Computed values

Formula  Space group  System  Functional  Remark  Result  measured
orthorhombic Mo2AsP  Pmm2  m/n superlattice, m = 3, n = 3  MACE-MPA-0 (machine-learned potential)  -  ΔE_f -0.42 eV/atom  -
Ga4PN2Sb  I-4  -  r2SCAN  -  volume per atom 16.9 Å³/atom  -
trigonal Al2AsP  P-3m1  m/n superlattice, m = 2, n = 2  PBEsol  -  density of electronic states g(E) within roughly 0.4 eV on either side of the Fermi level 0.204 states/eV per atom  -
MgSnSi2O6  -  two-dimensional (2D) nanosheet, parallel bilayer, Sn-on-Si stacking  r2SCAN  doubtful  ionisation energy 3.68 eV  -
tetragonal Mg4CoCu3  P4/mmm  -  HSEsol  -  density of electronic states g(E) within roughly 0.4 eV on either side of the Fermi level 0.287 states/eV per atom; spin polarization near E_F -8.51 %; max. atomic spin moment m_s 1.823 Bohr magnetons  -
HfSSe  -  sheet, two layers, turned 180°, Se over S  LDA  doubtful  ionisation energy 5.69 eV  -
rhombohedral Hf2InC (hafnium indium carbide)  R-3m  -  WC  -  density of electronic states g(E) within roughly 0.4 eV on either side of the Fermi level 0.279 states/eV per atom  -
cubic Mg3ZnSe4  P-43m  -  PET-MAD-S 1.6 (machine-learned potential)  -  bulk modulus B 51 GPa  -
trigonal YCu3P2  P-3m1  -  LDA  -  ΔE_f -0.64 eV/atom  -
L12 PtNi3  -  -  LDA  -  magnetic moment 0.52 μB/atom  saturation moment per atom = 0.38 μB (Cu3Au type (L1_2), ordered, annealed, ordered; extrapolated to 0 K)
cubic TaCo4Cu  F-43m  -  PBEsol+DMFT  -  maximum dynamically screened moment of a d shell in the paramagnetic state 0.412 Bohr magnetons; maximum equal-time d-shell moment 1.492 Bohr magnetons; quasiparticle mass enhancement 1.676  -
monoclinic AgRuRh2Co2  Pm  m/n superlattice, m = 2, n = 2  PBEsol  -  volume per atom 13.1 Å³/atom  -
Po3Bi2  -  two-dimensional (2D) nanosheet, 2L, parallel orientation, Po eclipsing Po  LDA  -  conduction band minimum below the vacuum level 4.65 eV  -
CoNi3S4  P-43m  -  PBEsol  -  volume per atom 15.8 Å³/atom  -
GdZn2Si2  I4/mmm  -  PBEsol  -  magnetic moment 1.37 μB/atom  -
B2 rhodium aluminide  -  -  PET-MAD-S 1.6 (machine-learned potential)  -  volume per atom 13.2 Å³/atom  -
trigonal TiCo2AsP  P-3m1  m/n superlattice, m = 2, n = 2  PBEsol  -  calculated band gap E_g 0.00 eV  -
Mg2YGe2  I4/mmm  -  WC  doubtful: it includes the strain energy of another functional's geometry  ΔE_f -0.48 eV/atom  -
trigonal TaNbS4  P-3m1  m/n superlattice, m = 1, n = 1  rVV10  -  volume per atom 19.9 Å³/atom  -
tetragonal Fe2Co2Al3Si  P4mm  m/n superlattice, m = 2, n = 2  MGGAC  -  magnetic moment 0.14 μB/atom  -
Hf3Zr3GeBi2  P3  2 + 2 superlattice  PET-MAD-S 1.6 (machine-learned potential)  -  Hill shear modulus 42.45 GPa; aggregate Young's modulus Y (VRH) 112.5 GPa; Voigt-Reuss-Hill Poisson ratio ν_VRH 0.325; speed of sound (longitudinal, polycrystalline) 3.917 km/s; v_t (polycrystal) 1.996 km/s; elastic Debye temperature θ_D 235.8 K  -
orthorhombic Ta5V5Ru2  Pmmm  m/n superlattice, m = 1, n = 1  HSE06  -  density of electronic states g(E) within roughly 0.4 eV on either side of the Fermi level 0.728 states/eV per atom  -
tetragonal La2Rh2Pd2BiSbAs2  P4mm  m/n superlattice, m = 1, n = 1  PBEsol  -  ΔE_f -0.92 eV/atom  -
TiNiSi-type MnNiSi  -  -  PBEsol  -  density of electronic states g(E) within roughly 0.4 eV on either side of the Fermi level 0.504 states/eV per atom; spin polarization near E_F -42.79 %; max. atomic spin moment m_s 2.593 Bohr magnetons  -
tetragonal GeO2 (germania)  I4_1/amd  -  PBEsol  -  maximum zone-centre phonon frequency ω_max of the modelled cell 797.1 cm⁻¹  -
trigonal InAsSSe2  P3m1  -  rev-vdW-DF2  -  volume per atom 23.5 Å³/atom  -
HfZrFe7  C2/m  2 + 2 superlattice  PET-OMat-S (machine-learned potential)  -  Hill shear modulus 48.97 GPa; aggregate Young's modulus Y (VRH) 132.3 GPa; Voigt-Reuss-Hill Poisson ratio ν_VRH 0.351; speed of sound (longitudinal, polycrystalline) 4.853 km/s; v_t (polycrystal) 2.324 km/s; elastic Debye temperature θ_D 327.2 K  -
cubic Ba2FeRuO6  Fm-3m  -  PET-OMat-S (machine-learned potential)  -  Voigt-Reuss-Hill Poisson ratio ν_VRH 0.267; speed of sound (longitudinal, polycrystalline) 6.141 km/s; v_t (polycrystal) 3.465 km/s; elastic Debye temperature θ_D 484.8 K  -
FePdNi4  P-3m1  2 + 2 superlattice  PBEsol  -  volume per atom 11.4 Å³/atom  -
FePtCo2Pd8  Pm  -  r2SCAN  -  ΔE_f -0.07 eV/atom  -
tetragonal Y3Ru2Zn  P4/mmm  -  MS1  doubtful: the average over energy may be far from the value at the Fermi level itself, and can even change the other way  density of electronic states g(E) within roughly 0.4 eV on either side of the Fermi level 0.603 states/eV per atom  -
YCu2Ni2In  P-4m2  2 + 2 superlattice  r2SCAN  -  calculated density 8.341 g/cm^3; nearest-neighbor distance averaged over all atoms 2.622 Å; cell length a 5.017 Å; c-axis lattice parameter 7.091 Å; average distance from Ni to its 6 nearest neighbors 2.497 Å; average distance from Cu to its 6 nearest neighbors 2.519 Å  -